{"formula": "intermetallic SrAu6Sn2", "sg": "P4/mmm", "case": "119Sn Mössbauer spectrum", "xc": "r2SCAN", "tin isomer shift referenced to SnO2 or CaSnO3 [mm/s]": 1.75, "QS(Sn) [mm/s]": -0.53, "electric field gradient V_zz at Sn [×10²¹ V/m²]": 6.43, "Sn quadrupolar asymmetry parameter η_Q": 0.00}
{"formula": "Au4 Bi1 Ge1 Sn2", "sg": "I4/mmm", "case": "119Sn Mössbauer spectrum", "xc": "r2SCAN", "tin isomer shift referenced to SnO2 or CaSnO3 [mm/s]": 2.42, "QS(Sn) [mm/s]": 0.21, "electric field gradient V_zz at Sn [×10²¹ V/m²]": -2.57, "Sn quadrupolar asymmetry parameter η_Q": 0.00}
{"formula": "strontium palladium tin oxide (Sr2PdSnO6)", "sg": "P21/c", "case": "119Sn Mössbauer spectrum", "xc": "r2SCAN", "tin isomer shift referenced to SnO2 or CaSnO3 [mm/s]": 0.17, "QS(Sn) [mm/s]": -0.06, "electric field gradient V_zz at Sn [×10²¹ V/m²]": 0.61, "Sn quadrupolar asymmetry parameter η_Q": 0.80}
{"formula": "strontium tin selenide (Sr3SnSe4)", "sg": "Pmm2", "case": "119Sn Mössbauer spectrum", "xc": "r²SCAN+rVV10", "tin isomer shift referenced to SnO2 or CaSnO3 [mm/s]": 3.71, "QS(Sn) [mm/s]": -0.49, "electric field gradient V_zz at Sn [×10²¹ V/m²]": 5.84, "Sn quadrupolar asymmetry parameter η_Q": 0.35}
{"formula": "cadmium manganese tin chloride (CdMnSnCl6)", "sg": "P-31c", "case": "119Sn Mössbauer spectrum", "xc": "r²SCAN+rVV10", "tin isomer shift referenced to SnO2 or CaSnO3 [mm/s]": 4.37, "QS(Sn) [mm/s]": 0.00, "electric field gradient V_zz at Sn [×10²¹ V/m²]": 0.052, "Sn quadrupolar asymmetry parameter η_Q": 0.00}
{"formula": "europium tin phosphide (EuSn2P2)", "sg": "R-3m", "case": "119Sn Mössbauer spectrum", "xc": "r²SCAN+rVV10", "tin isomer shift referenced to SnO2 or CaSnO3 [mm/s]": 2.76, "QS(Sn) [mm/s]": 0.59, "electric field gradient V_zz at Sn [×10²¹ V/m²]": -7.09, "Sn quadrupolar asymmetry parameter η_Q": 0.00}
{"formula": "intermetallic Sc2Co3Sn", "sg": "P63/mmc", "case": "119Sn Mössbauer spectrum", "xc": "r2SCAN", "tin isomer shift referenced to SnO2 or CaSnO3 [mm/s]": 1.50, "QS(Sn) [mm/s]": -0.03}
{"formula": "Mn1 O8 Sn2 Te1", "sg": "Cmmm", "case": "119Sn Mössbauer spectrum", "xc": "r2SCAN", "tin isomer shift referenced to SnO2 or CaSnO3 [mm/s]": 0.22, "QS(Sn) [mm/s]": 0.56, "electric field gradient V_zz at Sn [×10²¹ V/m²]": -6.73, "Sn quadrupolar asymmetry parameter η_Q": 0.03}
{"formula": "intermetallic SrMg2Pd2Sn2", "sg": "R-3m", "case": "119Sn Mössbauer spectrum", "xc": "r2SCAN", "tin isomer shift referenced to SnO2 or CaSnO3 [mm/s]": 1.89, "QS(Sn) [mm/s]": 0.40, "electric field gradient V_zz at Sn [×10²¹ V/m²]": -4.87, "Sn quadrupolar asymmetry parameter η_Q": 0.00}
{"formula": "gallium tin oxide (Ga2SnO4)", "sg": "Ama2", "case": "119Sn Mössbauer spectrum", "xc": "r2SCAN", "tin isomer shift referenced to SnO2 or CaSnO3 [mm/s]": 3.23, "QS(Sn) [mm/s]": 2.24, "electric field gradient V_zz at Sn [×10²¹ V/m²]": -26.9, "Sn quadrupolar asymmetry parameter η_Q": 0.14}
{"formula": "BaSnRuO6", "sg": "P-31c", "case": "119Sn Mössbauer spectrum", "xc": "r2SCAN", "tin isomer shift referenced to SnO2 or CaSnO3 [mm/s]": 0.32, "QS(Sn) [mm/s]": -0.87, "electric field gradient V_zz at Sn [×10²¹ V/m²]": 10.4, "Sn quadrupolar asymmetry parameter η_Q": 0.22}
{"formula": "KSnIO6", "sg": "P312", "case": "119Sn Mössbauer spectrum", "xc": "r2SCAN", "tin isomer shift referenced to SnO2 or CaSnO3 [mm/s]": 0.16, "QS(Sn) [mm/s]": -0.58, "electric field gradient V_zz at Sn [×10²¹ V/m²]": 6.98, "Sn quadrupolar asymmetry parameter η_Q": 0.00}
{"formula": "intermetallic ScPdSn2", "sg": "P4/mmm", "case": "119Sn Mössbauer spectrum", "xc": "r2SCAN", "tin isomer shift referenced to SnO2 or CaSnO3 [mm/s]": 2.09, "QS(Sn) [mm/s]": -1.43, "electric field gradient V_zz at Sn [×10²¹ V/m²]": 16.3, "Sn quadrupolar asymmetry parameter η_Q": 0.58}
{"formula": "intermetallic Mn3Pd4Sn", "sg": "I4/mmm", "case": "119Sn Mössbauer spectrum", "xc": "r2SCAN", "tin isomer shift referenced to SnO2 or CaSnO3 [mm/s]": 1.51, "QS(Sn) [mm/s]": -0.03, "electric field gradient V_zz at Sn [×10²¹ V/m²]": 0.39, "Sn quadrupolar asymmetry parameter η_Q": 0.00}
{"formula": "Hf5AlSn2", "sg": "I4/mcm", "case": "119Sn Mössbauer spectrum", "xc": "r2SCAN", "tin isomer shift referenced to SnO2 or CaSnO3 [mm/s]": 1.59, "QS(Sn) [mm/s]": -1.15, "electric field gradient V_zz at Sn [×10²¹ V/m²]": 12.2, "Sn quadrupolar asymmetry parameter η_Q": 0.92}
{"formula": "strontium tin sulfide (Sr3SnS4)", "sg": "I4/mmm", "case": "119Sn Mössbauer spectrum", "xc": "r²SCAN+rVV10", "tin isomer shift referenced to SnO2 or CaSnO3 [mm/s]": 3.91, "QS(Sn) [mm/s]": -0.16, "electric field gradient V_zz at Sn [×10²¹ V/m²]": 1.95, "Sn quadrupolar asymmetry parameter η_Q": 0.00}